Computed values

compound	symmetry	system	theory	remark	result
Zr₂AuAg	#123	-	HSE06	-	DOS within ~0.2 eV of EF 0.927 states/eV per atom; average vF 5.257 10⁵ m/s
LaZr₂Ir₂	#139	-	PBEsol	-	DOS within ~0.2 eV of EF 0.726 states/eV per atom; Hill shear modulus 32.97 GPa; Young's modulus (Voigt–Reuss–Hill average) 91.53 GPa; elastic modulus C11 190.3 GPa; elastic modulus C12 108.3 GPa; elastic modulus C13 112.0 GPa
MoTi3C4	I4/mmm	-	r²SCAN	-	DOS within ~0.2 eV of EF 0.289 states/eV per atom
Ca₃PdAg₂	#123	-	r²SCAN	doubtful	DOS within ~0.2 eV of EF 0.494 states/eV per atom
W₂Pt₃	#139	-	LDA	-	DOS within ~0.2 eV of EF 0.750 states/eV per atom
HfZrO	#156	sheared by +2.4% between the [0001] and [1-100] axes	PBEsol	-	DOS within ~0.2 eV of EF 0.296 states/eV per atom; average vF 5.133 10⁵ m/s; directionally averaged bare plasma frequency 4.042 eV; direction-averaged ρλ 17.89 10⁻¹⁶ Ω m²; strain energy per atom 2.782 meV atom⁻¹; τ 2.394 GPa
Sc₄Zn₃Si	#166	-	HSE06	-	DOS within ~0.2 eV of EF 0.470 states/eV per atom
CrAsSiO	#129	-	PBEsol+SOC	doubtful	DOS within ~0.2 eV of EF 0.288 states/eV per atom
PdAuIn	#74	-	r²SCAN	-	DOS within ~0.2 eV of EF 0.234 states/eV per atom; Hill shear modulus 39.88 GPa; Young's modulus (Voigt–Reuss–Hill average) 106.3 GPa; Poisson's ratio (Hill) 0.333; longitudinal wave speed cL in a polycrystal 3.780 km s⁻¹; isotropic aggregate VS 1.891 km s⁻¹
WCrSi2C4	P3m1	on the lattice of WMoSi2C4	vdW-DF-cx	-	DOS within ~0.2 eV of EF 0.406 states/eV per atom; spin polarization near the Fermi level 9.36 %; maximum local spin moment 1.949 Bohr magnetons
RhPt₂	#71	-	r2SCAN+SOC	-	DOS within ~0.2 eV of EF 1.723 states/eV per atom
Ti₂CoSi	#216	cell parameters taken from Ti₂CoGa	LDA	-	DOS within ~0.2 eV of EF 0.794 states/eV per atom; average vF 1.346 10⁵ m/s; spin polarization near the Fermi level 30.94 %; maximum local spin moment 1.329 Bohr magnetons
LaYCo	#71	P = 8 GPa	PBEsol	doubtful: the average over energy may be far from the value at the Fermi level itself, and can even change the other way	DOS within ~0.2 eV of EF 0.906 states/eV per atom
HfMo₂CN₂	#107	cell parameters taken from HfNb₂CN₂	PBEsol	-	DOS within ~0.2 eV of EF 0.475 states/eV per atom; directionally averaged bare plasma frequency 5.660 eV; unscreened plasma energy in the basal plane 6.836 eV; Drude plasma energy ħω_p along the c axis 1.628 eV; direction-averaged ρλ 9.358 10⁻¹⁶ Ω m²; ab-plane ρ × λ 6.429 10⁻¹⁶ Ω m²
trigonal barium silicide	-	-	MN12-SX	-	DOS within ~0.2 eV of EF 0.286 states/eV per atom; average vF 6.269 10⁵ m/s
Ti₃CuN	#194	cell parameters taken from Ti₃AuN	r²SCAN	-	DOS within ~0.2 eV of EF 0.765 states/eV per atom